[RPBE] Sn diffusion along the (10-11)[1-210] symmetric tilt grain boundary in hcp Ru (remark: the same calculation in r2SCAN missed its lab check): diffusion barrier of the Sn_RuV_Ru pair along [1-210] = 2.05 eV, diffusion barrier of the Sn_RuV_Ru pair along [10-1-2] = 2.71 eV